First-principles data

Crystal  System  Theory  Remark  Result
HoTl(110)/TiNiSn(110)  -  r2SCAN+rVV10 with HSE06 band edges  this method failed a lab check: a barrier's change between two metals on one substrate; 4f levels left out  electron barrier 0.08 eV; hole barrier 0.52 eV
Cu(111)/PbTi3O7(001)  -  r2SCAN+rVV10 with HSE06 band edges  this method failed a lab check: a barrier's change between two metals on one substrate  electron barrier 0.84 eV; hole barrier 2.44 eV
C in place of Si at the interface of Er3Si5(0001) on Si(111)  1.3×10¹⁴ per cm²  DFT-r2SCAN  another sort of site lies lower; an idealized interface; this method failed its lab check  electron barrier 0.13 eV; hole barrier 0.65 eV
amorphous Si0.9Al0.1O1.19N0.51 on 4H-SiC  -  r2SCAN with hybrid band edges  a learned potential made the glass; this method failed a lab check: barrier for electrons  electron barrier 2.289 eV
K(110) on Si-ended La2SiO5(010) (X1 oxyorthosilicate structure)  -  r2SCAN+rVV10 with HSE06 band edges  -  electron barrier 0.89 eV
In deposited on InGaP2(001)  -  r2SCAN with HSE06 band edges  this method failed a lab check: a barrier's change between two contacts on one III–V crystal; this method failed a lab check: a barrier's change between two nitrides or other such compounds on Si or Ge  electron barrier 0.94 eV; hole barrier 0.79 eV
P3121 IrGe4(0001) on Fm-3m K2Pt(111)  -  r2SCAN+rVV10 with HSE06 band edges  this method failed a lab check: a barrier's change between two metals on one substrate  electron barrier 0.22 eV; hole barrier 1.61 eV
ScB12 on F-terminated diamond(001)  -  r2SCAN with HSE06 band edges  this method failed its lab check  electron barrier 0.71 eV; hole barrier 4.58 eV